{"compound": "low-density a-InGaZnO4 (ρ = 4.75 g/cm³)", "system": "O atom (bonded to 2 In and 2 Zn; 3.41 Å from the defect) at an O vacancy (charge +2; the missing O was bonded to 3 In; nearest metals In at 2.2 Å, In at 2.3 Å, In at 2.6 Å, Ga at 3.3 Å and Zn at 3.7 Å)", "method": "r2SCAN", "remark": "not checked against measurements; a learned potential made the glass; includes a lasting rearrangement of the glass; without the cell's charged background, about 0.2 eV higher per unit of positive charge; with the core hole its sign may differ", "O 1s binding energy shift without final-state effects, relative to the O average in the defect-free film [eV]": 0.18, "O 1s binding energy shift without final-state effects, relative to the same atom in the absence of the defect [eV]": 0.29}